First-principles data

Crystal & Space group & System & Functional & Result & lab value \\
\hline
monoclinic O$_{14}$Ta$_{2}$Te$_{3}$ & P2$_{1}$/c, monoclinic & - & DFT-r2SCAN & incompressibility 120 GPa & - \\
orthorhombic HfIrZn & Cmcm, orthorhombic & - & DFT-r2SCAN & shear modulus G 79 GPa; elastic modulus 206 GPa & - \\
Al2O & P-3m1 & - & r²SCAN+rVV10 & atomic volume 12 Å³ per atom & - \\
tetragonal silver tetrachlorogallate & P$\bar{4}$2c, tetragonal & - & r²SCAN+rVV10 & net spin moment 0.0 Bohr magnetons per atom & - \\
orthorhombic AuCa & Pnma, orthorhombic & - & DFT-r2SCAN & net spin moment 0.0 Bohr magnetons per atom & - \\
orthorhombic GaGd$_{3}$O$_{6}$ & Cmc2$_{1}$, orthorhombic & neutral vacancy on the O sublattice & DFT-r2SCAN & vacancy-induced change in total magnetic moment 0.00 μ_B & - \\
(10$\bar{1}$0) hexagonal Be$_{3}$GaTi$_{2}$ surface & P6$_{3}$/mmc, hexagonal & - & DFT-r2SCAN & E$_{vac}$ − E$_{F}$ 3.8 eV & - \\
ringwoodite (magnesium orthosilicate) & - & - & r²SCAN+rVV10 & incompressibility 195 GPa & bulk modulus = 185 GPa (ringwoodite (γ, spinel), 298 K) \\
hexagonal CsNi$_{27}$Sn$_{9}$Te$_{18}$ & P$\bar{6}$m2, hexagonal & - & r²SCAN+rVV10 & atomic volume 24 Å³ per atom & - \\
trigonal H$_{6}$Si$_{2}$C$_{2}$O$_{3}$ & P321, trigonal & - & r²SCAN+rVV10 & formation energy from the elements -1.2 eV/atom & - \\
orthorhombic bismuth pentafluoride & Pnma, orthorhombic & - & r²SCAN+rVV10 & net spin moment 0.0 Bohr magnetons per atom & - \\
trigonal Ca$_{2}$Sn$_{3}$SrTe$_{6}$ & P$\bar{3}$m1, trigonal & - & DFT-r2SCAN & clamped-ion permittivity ε$_{∞}$ computed with the r2SCAN functional 11.03 & - \\